Simulation summary

## AlAgPdHf [F-43m]
HSE results
DOS near EF (about ±0.2 eV): 0.315 states/eV per atom
average vF: 6.146 10⁵ m/s
G_VRH: 30.52 GPa
Young's modulus (Voigt–Reuss–Hill average): 85.55 GPa
elastic stiffness constant C11: 160.7 GPa
elastic stiffness constant C12: 137.2 GPa

## Ga₂Mn₂YC [P4/mmm]
LDA results
DOS near EF (about ±0.2 eV): 0.666 states/eV per atom
spin polarization near the Fermi level: -23.88 %
max. atomic spin moment ms: 0.941 μB

## Zn₃Cu₂ [P-3m1], on the lattice of Cu2Al3
rMS-RPBEl results
DOS near EF (about ±0.2 eV): 0.351 states/eV per atom

## TaV₂Si₂ [P4/mbm]
rSCAN results
remark: doubtful: the average over energy may be far from the value at the Fermi level itself, and can even change the other way
DOS near EF (about ±0.2 eV): 0.702 states/eV per atom

## PdSn [P63/mmc]
WC results
DOS near EF (about ±0.2 eV): 0.492 states/eV per atom
average vF: 7.717 10⁵ m/s

## Hf₂N (dihafnium nitride) [Pnnm]
optPBE-vdW results
DOS near EF (about ±0.2 eV): 0.458 states/eV per atom
relative energy E_rel (reference: P-3m1 structure): 1.01 meV per atom

## RhPt2Al2 [P-3m1]
LDA (VWN) results
DOS near EF (about ±0.2 eV): 0.219 states/eV per atom

## NiAs-type chromium monotelluride
r²SCAN results
DOS near EF (about ±0.2 eV): 0.363 states/eV per atom
spin polarization near the Fermi level: 99.83 %
max. atomic spin moment ms: 3.995 μB
measured: ordered moment = 2.45 μB (NiAs type, for Cr)

## AlGaTi [P-6m2]
LDA results
DOS near EF (about ±0.2 eV): 1.013 states/eV per atom
average vF: 2.435 10⁵ m/s

## ZrPd6Sb [P4/mmm]
optB88-vdW results
DOS near EF (about ±0.2 eV): 0.498 states/eV per atom

## Sn₂Y₂La₂O [I4/mmm]
LAK results
DOS near EF (about ±0.2 eV): 1.004 states/eV per atom

## Rh2InSn3 [Fmm2]
rev-vdW-DF2 results
DOS near EF (about ±0.2 eV): 0.459 states/eV per atom

## Nb₂HfSi₆ [C222]
HSE results
DOS near EF (about ±0.2 eV): 0.183 states/eV per atom

## Zr₂CN [Pmmn], on the lattice of Nb2CN
HSE results
DOS near EF (about ±0.2 eV): 0.150 states/eV per atom

## Sn3S2Te4 [P3m1], on the lattice of Zr3S2Te4
rVV10 results
DOS near EF (about ±0.2 eV): 0.614 states/eV per atom

## Y2MoAl3 [R-3m]
r²SCAN results
DOS near EF (about ±0.2 eV): 0.732 states/eV per atom
direction-averaged ωp: 3.395 eV
basal-plane Drude plasma energy ħω_p: 3.303 eV
c-axis unscreened plasma energy: 3.572 eV
ρ × λ (directional average): 16.51 10⁻¹⁶ Ω m²
ab-plane ρ × λ: 17.50 10⁻¹⁶ Ω m²